Ti₂Ge₃ (Cmce); r²SCAN (remark: metallic, and in good metals electrons carry most of the heat); ratio of bulk modulus to shear modulus 1.95; compressional wave velocity 5.62 km s⁻¹; transverse acoustic velocity 3.10 km s⁻¹; average speed of sound 3.46 km s⁻¹; Debye characteristic temperature 402 K; minimal lattice thermal conductivity (k_min) 1.0 W/m-K
AgSbSe₂ (C2/c); r²SCAN+rVV10; ratio of bulk modulus to shear modulus 2.33; compressional wave velocity 2.55 km s⁻¹; transverse acoustic velocity 1.33 km s⁻¹; average speed of sound 1.49 km s⁻¹; Debye characteristic temperature 151 K; minimal lattice thermal conductivity (k_min) 0.34 W/m-K [lab value: AgSbSe2 (Fm-3m): Debye temperature = 175 K]
SrNbO3 (Cmcm); r²SCAN (remark: metallic, and in good metals electrons carry most of the heat); ratio of bulk modulus to shear modulus 2.04; compressional wave velocity 6.98 km s⁻¹; transverse acoustic velocity 3.80 km s⁻¹; average speed of sound 4.24 km s⁻¹; Debye characteristic temperature 529 K; minimal lattice thermal conductivity (k_min) 1.4 W/m-K
BaGeS₂ (Pmc2₁); r²SCAN+rVV10; ratio of bulk modulus to shear modulus 1.75; compressional wave velocity 4.24 km s⁻¹; transverse acoustic velocity 2.42 km s⁻¹; average speed of sound 2.69 km s⁻¹; Debye characteristic temperature 270 K; minimal lattice thermal conductivity (k_min) 0.58 W/m-K
SrBa₅Te₆ (C2/m); r²SCAN+rVV10; ratio of bulk modulus to shear modulus 1.72; compressional wave velocity 3.40 km s⁻¹; transverse acoustic velocity 1.95 km s⁻¹; average speed of sound 2.16 km s⁻¹; Debye characteristic temperature 185 K; minimal lattice thermal conductivity (k_min) 0.34 W/m-K
CoO (R3̄m); r²SCAN+U; ratio of bulk modulus to shear modulus 2.43; compressional wave velocity 6.83 km s⁻¹; transverse acoustic velocity 3.52 km s⁻¹; average speed of sound 3.94 km s⁻¹; Debye characteristic temperature 550 K; minimal lattice thermal conductivity (k_min) 1.7 W/m-K [lab value: CoO (Fm-3m): longitudinal speed of sound = 6.56 km/s (293 K); CoO (rock salt, Fm-3m): transverse speed of sound = 3.348 km/s (single crystal, 303 K, Hill average from single-crystal constants, ultrasonic pulse), Debye temperature = 524.5 K (single crystal, 303 K, from elastic constants, ultrasonic pulse)]
In₂Zn₂LaCa₂ (R3̄m); r²SCAN (remark: metallic, and in good metals electrons carry most of the heat); ratio of bulk modulus to shear modulus 1.22; compressional wave velocity 3.91 km s⁻¹; transverse acoustic velocity 2.45 km s⁻¹; average speed of sound 2.69 km s⁻¹; Debye characteristic temperature 266 K; minimal lattice thermal conductivity (k_min) 0.54 W/m-K
Ga₂CoSe₄ (P3̄m1); r²SCAN+rVV10 (remark: metallic, and in good metals electrons carry most of the heat); ratio of bulk modulus to shear modulus 1.92; compressional wave velocity 3.57 km s⁻¹; transverse acoustic velocity 1.98 km s⁻¹; average speed of sound 2.21 km s⁻¹; Debye characteristic temperature 234 K; minimal lattice thermal conductivity (k_min) 0.53 W/m-K